Simulation summary

## Ni<sub>2</sub>PtIrSi<sub>4</sub> (space group Pm, #6)
DFT (PBEsol) results
ΔE<sub>f</sub>: -0.7 eV atom⁻¹

## MgSn2GeO4 (space group Cm), at 0.5 GPa
rev-vdW-DF2 results
average volume per atom: 15 Å³/atom